Computed values

DFT-r2SCAN run on Sn₃CuBa₂ in Fmmm finished: shear modulus = 29 GPa, Young's modulus = 70 GPa
DFT-r2SCAN run on Q-phase NbNaO₃ finished: shear modulus = 63 GPa, Young's modulus = 155 GPa
r²SCAN+rVV10 run on SnIr₂Sb in P6̄m2 finished: shear modulus = 71 GPa, Young's modulus = 188 GPa
r²SCAN+U run on Cu₃K₂Ge₅O₁₄ in P1̄ finished: shear modulus = 34 GPa, Young's modulus = 87 GPa
DFT-r2SCAN run on Ir₇Fe₅ in Cmmm finished: shear modulus = 135 GPa, Young's modulus = 347 GPa
r²SCAN+rVV10 run on CaYBiSe4 in P2/m finished: shear modulus = 29 GPa, Young's modulus = 72 GPa
DFT-r2SCAN run on Ni₃Ta₂Ge in P6₃/mmc finished: shear modulus = 120 GPa, Young's modulus = 306 GPa
DFT-r2SCAN run on CuNi₄La₂Ge₃ in P4mm finished: shear modulus = 33 GPa, Young's modulus = 91 GPa